Computed values

| Crystal | System | Functional | Remark | Shortest Hf–H distance between the molecule and an inhibitor (Hf in the molecule, H in the inhibitor) [angstrom] | Vertical position of the precursor's Hf atom relative to the topmost non-hydrogen atom of the unperturbed layer, positive above [angstrom] | net Bader charge of the adsorbed molecule [e] |
|---|---|---|---|---|---|---|
| wurtzite CoO(0001) with 5.7 bridging OH per nm² (a model of cobalt's native oxide) | tetrakis(dimethylamido)hafnium adsorbed on a full inhibitor layer of ethanol (bound by EtOH + OH* → C2H5O* + H2O; 5.7 per nm²), 1.40 nm² cell | r2SCAN+rVV10 | - | 3.42 | 3.4 | 0.01 |
| bare CoSi2(111), ending in a Si-Co-Si trilayer | tetrakis(dimethylamido)hafnium adsorbed on a full inhibitor layer of (dimethylamino)trimethylsilane (bound by SiMe3(NMe2) → SiC5H14N* + H*; 2.7 per nm²), less one molecule per cell,, 1.10 nm² cell | r2SCAN+rVV10 | - | 3.09 | 0.1 | 0.00 |
| bare (110) face of tungsten | tetrakis(dimethylamido)hafnium adsorbed on a full inhibitor layer of butyltrihydroxysilane (bound by Si(nBu)(OH)3 → SiC4H11O3* + ½ H2; 5.4 per nm²), less one molecule per cell,, 1.48 nm² cell | r2SCAN+rVV10 | the reference layer relaxed to a lower form | 3.42 | 3.2 | 0.02 |
| bare Rh(111) | tetrakis(dimethylamido)hafnium adsorbed on a full inhibitor layer of butanethiol (bound by BuSH → C4H9S* + ½ H2; 7.0 per nm²), less one molecule per cell,, 0.99 nm² cell | r2SCAN+rVV10 | r2SCAN+rVV10's magnetism here may be an artefact; the reference layer relaxed to a lower form | 3.33 | 3.9 | 0.01 |
| a-HfO₂ with a surface OH coverage of 6.7 per nm² | HfCl4 adsorbed on a full inhibitor layer of 1-hexyne (bound by BuCCH + OH* → C6H9* + H2O; 5.0 per nm²), 1.19 nm² cell | r2SCAN+rVV10 | one patch of a glass that a learned potential made | 2.73 | -0.6 | -0.01 |
| bare (111) face of copper | (cyclopentadienyl)tris(dimethylamido)hafnium adsorbed on a full inhibitor layer of (dimethylamino)dimethyl(octyl)silane (bound by SiMe2(nOct)(NMe2) → SiC12H28N* + ½ H2; 1.3 per nm²), 1.48 nm² cell | r2SCAN+rVV10 | - | 3.36 | 1.8 | 0.01 |
| bare (0001) face of ruthenium | tetrakis(dimethylamido)hafnium adsorbed on a full inhibitor layer of butylsilane (bound by SiH3(nBu) → SiC4H10* + H2; 6.3 per nm²), less one molecule per cell,, 1.57 nm² cell | r2SCAN+rVV10 | the reference layer relaxed to a lower form | 2.98 | 3.5 | 0.02 |
| TiN(111) covered by a complete O layer continuing the N sublattice, with H on one third of the O atoms | HfCl4 adsorbed on a full inhibitor layer of 3-hexyne (bound by hexyne + H* → C6H11*; 3.1 per nm²), 1.62 nm² cell | r2SCAN+rVV10 | - | 3.38 | 2.1 | 0.01 |
| bare (111) face of platinum | tetrakis(dimethylamido)hafnium adsorbed on a full inhibitor layer of pyridine (bound by pyridine → C5H4N* + ½ H2; 4.2 per nm²), less one molecule per cell,, 1.67 nm² cell | r2SCAN+rVV10 | - | 3.11 | 1.5 | -0.02 |